Calculated properties

ScAl (Pm-3m), Na migration by the vacancy mechanism, on Sc's site, paired with a vacancy of Sc
functional: optB86b-vdW on r2SCAN geometries
remark: not checked against measurements; the whole cell distorts, so it may depend on the cell's size; an upper bound; activation energies built on it missed their lab check
migration barrier in all three dimensions: 1.64 eV
highest saddle-point energy for solute jumps, relative to the most stable solute–vacancy pair: 1.08 eV

InGaZnO4 in the amorphous phase, Zn atom (bonded to 3 O; 3.94 Å from the defect) at an O vacancy (charge +2; the missing O was bonded to 3 In; nearest metals In at 2.1 Å, In at 2.2 Å, In at 2.4 Å, Ga at 3.2 Å and In at 3.3 Å)
functional: HSE06 on r2SCAN geometries
remark: such values missed their lab check; a learned potential made the glass
C_Q (e²qQ/h) of ⁶⁷Zn: 53.4 MHz

a-SiO2 terminated by OH at an areal density of 4.1 nm⁻², band of the symmetric Si-C stretch of CH3 bonded to Si (mixed with the symmetric Si-O stretch of O bonded to two Si; motion of the slab's own bonds; one mode per cell) at the reacting site after the step O-H* + SiMe3(OEt) → O-SiMe3* + EtOH, 1.5 nm² cell
functional: PBEsol
remark: not checked against measurements; one small patch, and a learned potential made the glass; the product may have lower forms; less sure, as it couples to atoms that were held; rough, from few k-points
total in-plane IR intensity per cell (both components added): 11 km/mol

ZB GaAs, O_As-Ga_As associate, charge 0, spin 1/2, about C1 symmetry, nucleus: Ga with 4 Ga at 2.37 to 2.50 Å, part of the defect and with the most spin
functional: HSE06
N↑ − N↓ in the atom's Voronoi cell: 0.245 electrons
N_s↑ − N_s↓ in the atom's PAW sphere: 0.001 electrons
site-projected net spin of p character (PAW sphere): 0.203 electrons
integrated d spin density inside the atomic PAW sphere: 0.014 electrons

reaction Al(N(CH3)2)(iPr-amd)* → Al(iPr-amd)* + N(CH3)2* on Al-terminated Ni2Al3(10-11), iPr-amd: N,N'-diisopropylacetamidinate
functional: harmonic transition-state theory on optB88-vdW//rev-vdW-DF2
remark: the same calculation in rev-vdW-DF2 missed its lab check on barriers
decadic logarithm of the forward rate coefficient in s⁻¹ at 200 °C: 4.7
decadic logarithm of the forward rate coefficient in s⁻¹ at 300 °C: 6.1
decadic logarithm of the forward rate coefficient in s⁻¹ at 400 °C: 7.0
log10(k_rev/s⁻¹) at 300 °C, per site at unit coverages: 6.3

aqueous Si-P hydrolysis of the model cluster Si(OH)3-PH2 (representing phosphorus-doped Si), 3 further explicit waters, in pure water, associative path
functional: LC-ωPBE-D3(BJ)/SMD//B3LYP-D4
remark: this method missed its lab check
ΔG_PC relative to isolated reactants (T = 25 °C): -64.4 kJ/mol

gas-phase abstraction Rh(EtCp)(chd) + F → Rh(cyclo[C(CHCH3)CHCHCHCH])(chd) + HF, chd: 1,3-cyclohexadiene
functional: PBE0-D3(BJ)//ωB97X-D3(BJ)
remark: the same calculation in ωB97M-V missed its lab check on transition metals' reaction enthalpies
H(products) − H(reactants) at 298 K: -194.3 kJ/mol

zero-bias junction of FE Hf0.5Zr0.5O2(001) (Pca2_1) with Ta-terminated TaN(111) on both sides, 8 cation planes thick, ordered alloy, rock-salt TaN strained to fit the film, abrupt single-domain model, polarization counted from cubic fluorite, with 1/2 O added and 1/2 H added for each outermost cation at its top interface, polarized toward the top interface
functional: spin-polarized r2SCAN+rVV10 on geometries relaxed without spin
remark: not checked against measurements; an electrode reconstructed; an electrode reconstructed in the reference capacitor; includes any change in the interface's reconstruction
energy change from the stoichiometric interface relative to O2 and H2 at 0 K, uncorrected: -5.46 eV per OH added

amorphous mixed oxide of indium, gallium and zinc in the atomic proportions 3:2:1, O atom (bonded to 2 In and 1 Ga; 2.99 Å from the defect) at interstitial H (charge -1; as a hydroxyl; nearest metals Ga at 2.3 Å, In at 2.5 Å, Ga at 2.5 Å, In at 2.6 Å and In at 2.9 Å)
functional: r²SCAN
remark: such values missed their lab check; a learned potential made the glass; metals trap two of the electrons, and in HSE06 such forms are almost never as stable as charge +1; includes a lasting rearrangement of the glass
¹⁷O quadrupole coupling constant (C_Q): 2.60 MHz
electric field gradient asymmetry parameter: 0.22

α-phase Ga2O3 (space group R-3c) with 6.25% of the Ga atoms replaced by Ge (2.6×10²¹ cm⁻³), periodic array of neutral dopants, at the undoped r2SCAN lattice, no spin-orbit coupling
functional: LAK on r2SCAN geometries
remark: the same calculation in HSE06 missed its lab check
optical effective mass along the c axis (undoped host, rigid bands, same electron concentration): 0.559 m_0
rigid-band optical mass m*_opt perpendicular to c of the undoped crystal at matched electron density: 0.521 m_0

bare Ir(111) slab, surface Ir atom (bonded to 9 Ir, and to O of the adsorbate; 0.1 Å above the adsorbate-free surface's top heavy atom) beside the adsorbed product of the step AlMe2(OiPr) → AlMe(OiPr)* + Me*, coverage 0.98 per nm²
functional: PBEsol ΔSCF on r2SCAN+rVV10 geometries
remark: its lab check passed, but had no case like this; the product may have lower forms
BE(Ir 4f7/2) relative to the Fermi edge with single-line experimental calibration: 60.75 eV
Ir 4f7/2 CLS relative to the substrate component: -0.06 eV

monoclinic ordered Sc0.125Al0.875N (Cm, no. 8), Au_Al center, an ordered alloy, on the 2a site with 4 N neighbours at a mean 1.91 Å, in the growth that favours it most, with chemical potentials relative to the elements of 0 eV for Au and -2.23 eV for Al
functional: r2SCAN with HSE06 band edges
remark: the host itself is unstable; the chemical potentials are unsure; an unsure finite-size correction; not checked against measurements
defect formation energy of the +4 charge state for E_F at the valence band edge: 4.20 eV
defect formation energy of the -4 charge state for E_F at the valence band edge: 21.80 eV